crystal & symmetry & system & method & result \\
\hline
orthorhombic Au2SrSiSe4 & I222, no. 23 & - & HSE06 & calculated energy band gap 1.82 eV \\
trigonal ZnHgBe2Te4 & P3m1, no. 156 & As_Te (next to 1 Be and 3 Zn), 1 in 16 & HSE06 & calculated widest DOS gap near the Fermi level EF 1.474 eV; calculated occupied-unoccupied gap 0.000 eV \\